{"formula": "Ga1 Mg1 Pt1", "sg": "I4mm", "xc": "HSEsol", "calculated Eg [eV]": 0.00}
{"formula": "Cl2 O1 Ru1", "sg": "Immm", "case": "pressurized to 2 GPa", "xc": "r2SCAN+rVV10", "calculated Eg [eV]": 0.00}
{"formula": "Al4 As5 In2 Sb1", "sg": "P3m1", "case": "pressurized to 2 GPa", "xc": "PBEsol+D3", "calculated Eg [eV]": 0.43}
{"formula": "Ba1 I6 Sr1 Tl2", "sg": "R3", "case": "+4.5% strain along [0001], no Poisson relaxation", "xc": "PBE0", "calculated Eg [eV]": 4.95}
{"formula": "NaH (sodium hydride)", "sg": "P6₃/mmc", "xc": "PBEsol+D3(BJ)", "calculated Eg [eV]": 3.10}
{"formula": "Zr3Cu4SiGe", "sg": "P-6", "xc": "r²SCAN", "calculated Eg [eV]": 0.00}
{"formula": "Ge5 Si5 Sn6", "sg": "P3m1", "case": "(0001) in-plane biaxial strain of -1%", "xc": "SOGGA", "calculated Eg [eV]": 0.00}
{"formula": "Mg2Hg2S3Se", "sg": "Cmm2", "case": "on the lattice of Mg2Cd2S3Se", "xc": "B1WC", "calculated Eg [eV]": 1.87}